Calculated properties

AlFe$_3$Mg$_2$ (R-3m) was studied in GGA-PBEsol, where its magnetic moment equals 0.9 μB/atom.

Within HSE, LuBiO3 (R3c) is found to have a volume of 16 Å³ per atom.

Within PET-MAD-S 1.6 (machine-learned potential), AsCd$_2$Sb$_3$Sn$_2$ (C2) (under biaxial strain of -2.25% in the (100) plane) is found to have a volume of 32 Å³ per atom.

AgInSeTe (R3m) (under biaxial strain of +1.2% in the (0001) plane) was studied in LAK (remark: doubtful), where its mean Fermi velocity ⟨v$_F$⟩ equals 3.221 10⁵ m/s.

Within TASK, Co$_3$W (Pm-3n) is found to have an electronic density of states near the Fermi level (within about 0.2 eV) of 0.666 states/eV per atom, a spin polarisation in the vicinity of the Fermi level of -90.73 % and a maximum site-projected spin moment of 1.268 Bohr magnetons.

Within GGA-PBEsol, BInLi$_2$S$_4$ (Ama2) is found to have a hole effective mass (harmonic mean over directions) of 1.032 mₑ and a total-energy difference E − E(ordered I-4) of 43.48 meV per atom.

Within HSE, Ti4AsSb2Bi (P2/m) (on the lattice of Sc4AsSb2Bi) is found to have a calculated band-gap energy of 0.0 eV.

Within PET-MAD-S 1.6 (machine-learned potential), Ba$_4$ISbTe$_2$ (I4/mmm) is found to have a bulk elastic modulus of 27 GPa.

Within PBEsol+DMFT, MnCo (Pm-3m) is found to have a highest long-lived on-site d-electron moment in the paramagnetic (PM) phase of 3.127 Bohr magnetons and a largest instantaneous d-electron local moment of 3.385 Bohr magnetons.

Within r2SCAN+rVV10, CCrHfN (P2$_1$/c) (remark: doubtful: it includes the strain energy of another functional's geometry) is found to have a total-energy difference E − E(ordered I-4m2) of 1.962 meV per atom.

Within TM, AlCu$_2$Fe (Fm-3m) (remark: not the ground state) is found to have an electronic density of states near the Fermi level (within about 0.2 eV) of 0.806 states/eV per atom, a mean Fermi velocity ⟨v$_F$⟩ of 3.708 10⁵ m/s, a spin polarisation in the vicinity of the Fermi level of -63.07 % and a maximum site-projected spin moment of 2.672 Bohr magnetons.

Within PET-OMat-S (machine-learned potential), Ir$_4$Ni$_5$Ru (P3m1) is found to have a volume of 13 Å³ per atom.

Al$_3$As$_7$GaIn$_3$ (R3m) was studied in PET-OMAD-S+D3(BJ) (machine-learned potential), where its isotropic shear modulus μ (Hill approximation) equals 29.45 GPa, its aggregate Young's modulus Y (VRH) equals 76.73 GPa, its C11 equals 109.9 GPa, its C12 equals 44.37 GPa, its C13 equals 37.73 GPa and its C33 equals 123.5 GPa.

Cu$_2$SSe$_3$SiZn (Cm) (ordering with Cm symmetry, 67% of pairs unlike) was studied in GGA-PBEsol, where its volume equals 20 Å³ per atom.

Within PET-OMat-S (machine-learned potential), BaGe$_3$S$_4$ (Cmmm) is found to have a lowest q = 0 optical phonon frequency ν$_{opt}$ (minus sign if imaginary) of -193.5 cm-1.

Al$_8$W (I4/mmm) (under biaxial strain of -1% in the (001) plane) was studied in DFT-LDA, where its volume equals 15 Å³ per atom.